DFT results

1. diamond cubic silicon (Fd-3m, no. 227), Zn–Cr defect pair (Zn_Si–Cr_i), charge +1, spin 3/2, about C3v symmetry, nucleus: Zn with 4 Si at 2.28 to 2.55 Å and 1 Cr at 2.45 Å, part of the defect, 2.45 Å from the atom with the most spin: HSE06 (remark: may be spin-contaminated; rough, as it's sensitive to the k-mesh; the isotropic part lacks core polarization) isotropic ⁶⁷Zn hyperfine coupling a 0.86 MHz, axial ⁶⁷Zn hyperfine coupling b (A∥ = a + 2b) 2.29 MHz
2. Si DB with Si_2O backbonding near the HfO2/Si(001) interface, 0.6 Å into the Si from interface 2, the lower (001) face of Si against HfO2, total charge 0, reaction: Si-H + H2O → Si-OH + H2: HSE06 (remark: one path at one site in one model; not checked against measurements) reaction energy (final less initial state) -0.78 eV
3. bare β-Ga2O3(010), Zn atom (in C2H5Zn; bonded to C, and to 2 O and Ga of the surface) of reacted ZnEt2 (split into C2H5Zn (on Ga and O) and C2H5 (on Ga)), coverage 0.73 per nm²: HSE06 ΔSCF on r²SCAN+rVV10 geometries (remark: not checked against measurements; the surface is metastable, as it has a lower form; other products may be lower) core-level Zn 2p3/2 binding-energy shift (relative to Zn bonded to 2 C in gaseous ZnEt2) 0.31 eV
4. clean amorphous InGaZnO4 surface, C atom (in C5HF6O2; bonded to 3 F and C; one of 2 alike) of reacted hexafluoroacetylacetone (enol) (split into C5HF6O2 (on In and Zn) and H (on O)), coverage 0.86 per nm²: r²SCAN ΔSCF on r²SCAN+rVV10 geometries (remark: not checked against measurements; one small patch, and a learned potential made the glass; other products may be lower; less sure, as electrons probably drifted into a level that the hole pulls down) core-level C 1s binding-energy shift (relative to C bonded to 3 F and C in gaseous Hhfac, a mean over 2 such atoms) -0.81 eV, final-state (screening) part of the C 1s shift (relative to C bonded to 3 F and C in gaseous Hhfac, a mean over 2 such atoms) -1.13 eV
5. amorphous mixed oxide of indium, gallium and zinc in the atomic proportions 2:3:1, O atom (bonded to 2 In and 1 Ga; 2.60 Å from the defect) at an O vacancy holding two H (charge +2; as one H on metal and a hydroxyl; the missing O was bonded to 2 In and 2 Ga; nearest metals Ga at 1.9 Å, Ga at 2.4 Å, In at 2.5 Å, In at 3.0 Å and In at 3.4 Å): r²SCAN (remark: not checked against measurements; a learned potential made the glass; without the cell's charged background, about 0.2 eV higher per unit of positive charge; with the core hole its sign may differ) initial-state O 1s binding-energy shift (relative to its element's mean in the defect-free film) 0.37 eV, initial-state O 1s binding-energy shift (relative to the same atom without the defect) 0.29 eV
6. transition state for C diffusion into Al-terminated Al3Ta(110), 1.4 C atoms/nm², between its most stable site on the surface and that up to 2.15 Å deep: rev-vdW-DF2 vibrational frequency of C in the fixed host (lower of two modes across the path) 441 cm⁻¹, vibrational frequency of C in the fixed host (higher of two modes across the path) 689 cm⁻¹
7. host La-O bond close to the interface of an amorphous La2O3 film on amorphous HfO2, 0.9 Å into the amorphous HfO2 from interface 1, total charge 0, reaction: La-O + H2 → La-H + H-O: r²SCAN + harmonic transition-state theory (remark: one path at one site in one model; the H2 is bound to the site; only H's modes are counted, with one too many at the saddle; no tunnelling; not checked against measurements) kinetic isotope effect on the forward rate, hydrogen over deuterium (at 125 °C) 1.3, kinetic isotope effect on the forward rate, hydrogen over deuterium (at 400 °C) 1.2, kinetic isotope effect on the reverse rate, hydrogen over deuterium (at 125 °C) 1.8, kinetic isotope effect on the reverse rate, hydrogen over deuterium (at 400 °C) 1.3
8. InP(111)A-2×2, otherwise clean, reaction AsH2C(CH3)3(g) + Cl* → AsHC(CH3)3* + HCl(g) (exchange with a surface group; the molecule's H atom bonds to the surface group's Cl atom, and the rest of the molecule stays on the surface) at a surface In atom, a neighbouring P bears H, 1.80 nm² cell: transition-state theory on HSE06-D3(BJ)//r²SCAN+rVV10 (remark: not checked against measurements; the products lie above the transition state) log10 of the rate constant of crossing the barrier in s⁻¹ (from the adsorbed state, 400 °C) 2.8, log10 of the rate constant of crossing the barrier in s⁻¹ (from the adsorbed state, 550 °C) 4.6, log10 of the rate constant of crossing the barrier in s⁻¹ (from the adsorbed state, 700 °C) 5.9